DFT results

## cassiterite (SnO2), substitutional Nb on the Sn site adjacent to substitutional Zn on the Sn site, charge +1, spin 1, about C1 symmetry, nucleus: Sn with 6 O at 2.02 to 2.20 Å, 4.93 Å from the atom with the most spin
r2SCAN on HSE06 geometries results
remark: the isotropic part lacks core polarization
Fermi contact term of the ¹¹⁹Sn hyperfine interaction: 77.5 MHz
anisotropic ¹¹⁹Sn hyperfine coupling constant b (A∥ = a + 2b): 2.87 MHz